## hexagonal La2O2S (P-3m1), (11-20) surface, 6.0 Å film
PBEsol+D3 results
valence band maximum below the vacuum level: 3.79 eV

## BaSrTi2O6 (Cm), Fe substituting for Ti (site 1 of 2), 1 in 6
PBEsol results
substitution energy E_sub: 6.40 eV

## Pt2GeSi, (100) thin film, approximately 8 Å in thickness, {110}-oriented in the parent tetragonal frame, tin in place of the outermost germanium
r2SCAN results
vacuum work function: 4.44 eV

## rhombohedral antimony, indium at a substitutional site, 1 out of 32
r2SCAN results
near-Fermi-level density of states (DOS, window half-width ≈ 0.4 eV): 0.201 states/eV per atom

## Zn2SSe (R3m), (11-20) surface, 5.8 Å film
HSE06@PBE results
valence band maximum below the vacuum level: 6.54 eV

## Pd4Se(001) slab (P-42_1c), thickness t = 11.3 Å
r2SCAN results
vacuum work function: 4.71 eV

## L12 CuPd3
PBE results
mixing energy relative to Pd and Cu in the Fm-3m structure: -73.15 meV/atom
isotropic Poisson ratio (VRH): 0.359
polycrystalline longitudinal sound velocity: 4.571 km/s
transverse acoustic velocity vT in polycrystalline form: 2.146 km/s
Debye temperature from elastic constants: 294.6 K

## Zn5S2Se2Te (Imm2)
MACE-MPA-0 (machine-learned potential) results
GH: 24.38 GPa
E_VRH: 63.87 GPa
isotropic Poisson ratio (VRH): 0.310
polycrystalline longitudinal sound velocity: 4.290 km/s
transverse acoustic velocity vT in polycrystalline form: 2.253 km/s
Debye temperature from elastic constants: 262.3 K